{"compound": "molybdenum diselenide (MoSe2)", "space_group": "No. 11", "system": "-3.6% biaxial strain parallel to (001)", "method": "r2SCAN+D3(BJ)", "cell length a [Å]": 5.723, "b lattice parameter [Å]": 3.165, "lattice parameter c [Å]": 6.788, "mass per unit volume [g/cc]": 6.862, "average distance from each atom to its closest neighbor [Å]": 2.517, "minimum distance from Se to its nearest neighbors [Å]": 2.486, "experiment": "unstrained MoSe2 (2H, P63/mmc): density 6.9 g/cm³"}
{"compound": "intermetallic V2Co", "space_group": "No. 140", "method": "GGA-PBEsol", "B0 [GPa]": 225}
{"compound": "NbPtAg3Pd", "space_group": "C2/m", "method": "SevenNet-0 (machine-learned potential)", "cell volume per atom [Å^3/atom]": 16.8}
{"compound": "Fe3Ni", "space_group": "P2/m", "system": "+2% uniaxial strain along [100], other dimensions held", "method": "PBEsol+SOC", "magnetic moment [μ_B/atom]": 2.07}